{"compound": "ordered GaP0.5As0.25Sb0.25", "space_group": "Pm", "system": "V_Ga^0 defect (next to 3 P and 1 Sb), 32 atoms per supercell, pure elements as reference", "method": "DFT-HSE06", "remark": "doubtful: it includes the strain energy of another functional's geometry", "E_f [eV]": 3.51}
{"compound": "In4SiCS2", "space_group": "I-42m", "method": "DFT-PBEsol", "volume [Å³/atom]": 23.4}
{"compound": "Bi2FeAlO6", "space_group": "R-3", "system": "Cd substituting for Fe, 1 in 4", "method": "DFT-HSE06", "remark": "not the ground state", "calculated max. energy gap near E_F [eV]": 2.568, "calculated energy gap between occupied and unoccupied states [eV]": 0.072, "M_tot per cell [μB]": 16, "largest local spin magnetic moment μ_spin [μB]": 4.197}
{"compound": "aluminum manganese tungsten oxide (Al2MnWO8)", "space_group": "Cmmm", "method": "PET-OMat-S (machine-learned potential)", "remark": "without LO-TO splitting", "highest optical phonon frequency at Γ [1/cm]": 850}
{"compound": "BaMgAsH", "space_group": "P4/nmm", "system": "(101) surface, 11.9 Å film", "method": "DFT (LDA)", "surface energy per unit area [J m⁻²]": 0.80}
{"compound": "strontium ruthenium zinc oxide (Sr2RuZnO6)", "space_group": "C2/m", "method": "DFT-r2SCAN", "density of electronic states g(E) within roughly 0.4 eV on either side of the Fermi level [states/eV per atom]": 0.327, "spin polarization P close to the Fermi level [%]": 96.21, "largest local spin magnetic moment μ_spin [μB]": 1.210}
{"compound": "titanium tantalum germanide (Ti2TaGe2)", "space_group": "P4/mbm", "system": "(100) face, film thickness 10.2 Å", "method": "r²SCAN+D3(BJ)-ATM", "surface energy per unit area [J m⁻²]": 2.74}
{"compound": "NaAlSe2", "space_group": "I4/mcm", "system": "(100) surface, 3.8 Å film", "method": "DFT-HSE06", "mean nearest-neighbour (NN) spacing [Å]": 2.585, "z_max − z_min of the slab's atomic positions [Å]": 2.270, "shortest interatomic distance d_min [Å]": 2.420}
{"compound": "SrZn2Sn2 intermetallic", "space_group": "P2_1/m", "system": "(100) face, film thickness 14.0 Å", "method": "HSEsol", "electron work function [eV]": 3.73}
{"compound": "ZrTi2Mo intermetallic", "space_group": "P4/mmm", "system": "W_Ti defect, 1 in every 16 substituted", "method": "PET-OMat-S (machine-learned potential)", "ΔE_sub [eV]": 0.05}
{"compound": "Y5SnTe4", "space_group": "I4/m", "system": "neutral H interstitial, 30-atom cell, from the pure elements", "method": "PET-OMat-S (machine-learned potential)", "E_f [eV]": 0.22}
{"compound": "sodium cadmium tin oxide (Na2CdSnO4)", "space_group": "P2/m", "method": "DFT-r2SCAN", "calculated max. energy gap near E_F [eV]": 1.836, "calculated energy gap between occupied and unoccupied states [eV]": 1.836}
{"compound": "In2GaP2As", "space_group": "P-3m1", "system": "(10-10) face, film thickness 9.9 Å", "method": "AM05", "electron work function [eV]": 3.91}
{"compound": "Ba4Mg3ZnGe4", "space_group": "Imm2", "method": "DFT-r2SCAN", "formation energy from the elements [eV per atom]": -0.55}
{"compound": "A15 Nb3Ge", "space_group": "Pm-3n", "system": "V substituting for Ge, 1 in 8", "method": "DFT-r2SCAN", "density of electronic states g(E) within roughly 0.4 eV on either side of the Fermi level [states/eV per atom]": 0.951}
{"compound": "scandium cobalt antimonide (ScCo4Sb2)", "space_group": "P4_2/mnm", "system": "(100) face, film thickness 3.6 Å", "method": "BEEF-vdW", "density of electronic states g(E) within roughly 0.2 eV on either side of the Fermi level [states/eV per atom]": 1.285, "spin polarization P close to the Fermi level [%]": -59.03, "largest local spin magnetic moment μ_spin [μB]": 1.855}